* K₃LiO₄Pt [C2/c]: HSE computed direct band gap 1.59 eV, computed energy gap including spin-orbit interaction 1.66 eV, D_calc 4.29 g/cm3, formation energy with respect to competing phases -4 meV/atom
* CCl₃F₃Si [P2₁/c]: HSE computed direct band gap 6.52 eV, D_calc 1.36 g/cm3, formation energy with respect to competing phases 190 meV/atom
* palmierite-type Ba₃Nb₂O₈: HSEsol computed direct band gap 6.23 eV, D_calc 5.49 g/cm3, formation energy with respect to competing phases 46 meV/atom
* lead-tin yellow type I (Pb₂SnO₄) [P4₂/mbc]: HSE computed direct band gap 3.33 eV
* arsenopyrite-type AsOsS: HSE computed direct band gap 2.17 eV
* Ca₂F₆Mn [I4/mmm]: r2SCAN+U computed direct band gap 5.32 eV
* Bi2Ti4O11 [C2/m]: HSE computed direct band gap 4.02 eV, D_calc 6.33 g/cm3, formation energy with respect to competing phases 2 meV/atom; vs experiment: Bi2Ti4O11 (C2/c): density 6.1 g/cm³ (single crystal, pycnometric)
* K₂PbTe₂ [P2₁/c]: HSE computed direct band gap 1.76 eV
* tetrarooseveltite (bismuth(III) arsenate): HSE computed direct band gap 4.57 eV, computed energy gap including spin-orbit interaction 3.87 eV
* Ag₂HgSeSiTe₃ [Cm]: HSE computed direct band gap 0.93 eV
* Al₂K₂O₇Sb₂ [P3̄m1]: HSE computed direct band gap 4.77 eV, computed energy gap including spin-orbit interaction 4.51 eV
* tungsten(VI) oxide [P2₁/c]: r²SCAN computed direct band gap 2.18 eV; vs experiment: WO3 (monoclinic, P21/c): band gap 2.8 eV